Calculated properties

Crystal	Symmetry	System	Functional	Remark	Result
TlAuI2	C2/m	-1% uniaxial strain along [001]	HSE06	-	calculated lowest direct bandgap 2.979 eV
Zn$_2$Cd$_2$SeTe$_3$	P$\bar{4}$m2, No. 115	-	PBEsol	-	hole effective mass m$_h$* harmonically averaged over directions 0.152 m_e; arithmetic mean of the Voigt and Reuss shear moduli 17.85 GPa; VRH-averaged elastic modulus E 47.67 GPa; C$_{11}$ 77.09 GPa; C$_{12}$ 26.58 GPa
CaSn2S3	I4/mmm	+1% uniaxial strain along [100]	PBEsol	-	mean atomic volume 23.5 Å3/atom
MoHgSr$_2$O$_6$	I4/m, No. 87	-	HSE12	-	calculated lowest direct bandgap 3.324 eV
Al$_2$MgSe$_4$	I$\bar{4}$2m, No. 121	under biaxial strain of +3% in the (001) plane	PET-OMAD-S (machine-learned potential)	-	total energy per atom referenced to zero strain 10.17 meV/atom; mean biaxial stress (tension positive) 2.127 GPa
Sc$_4$Sb$_3$As	Pm$\bar{3}$m, No. 221	-	PBEsol	-	bulk modulus B 75 GPa
NaK$_2$RbBr$_4$	P2/m, No. 10	under biaxial strain of -1.5% in the (001) plane	r2SCAN+D3(BJ)-ATM	-	static relative permittivity 5.9
CuAu$_3$	P4/mmm, No. 123	-	r²SCAN	without LO-TO splitting	top zone-centre optical mode 191 cm^-1
SnHgSe	Cmme, No. 67	-	r²SCAN	doubtful: it includes the strain energy of another functional's geometry	heat of formation -0.26 eV atom⁻¹
ZnMgLi$_2$As$_2$	P$\bar{4}$m2, No. 115	-	PBEsol	-	heat of formation -0.55 eV atom⁻¹
InNb$_5$	P4/mmm, No. 123	ε$_{biax}$ = +3.6% in the (001) plane, all other strains zero	PET-OMat-S (machine-learned potential)	-	lowest optical phonon frequency at Γ (imaginary shown as negative) 64.15 cm^-1
TaB3	C2/m	-	LDA	-	mean atomic volume 9.5 Å3/atom
PtHfS$_2$Se$_2$	C2/m, No. 12	-	HSE06	-	CBM effective mass 0.28 m_e
TlLi$_2$I$_3$	P$\bar{4}$m2, No. 115	under 1 GPa	r²SCAN	without LO-TO splitting	top zone-centre optical mode 373 cm^-1
AlLuY2O6	R-3	-	r2SCAN+D3(BJ)-ATM	doubtful: it includes the strain energy of another functional's geometry	heat of formation -3.68 eV atom⁻¹
AgCuMo$_6$	Pm$\bar{3}$, No. 200	-	BEEF-vdW	-	heat of formation 0.31 eV atom⁻¹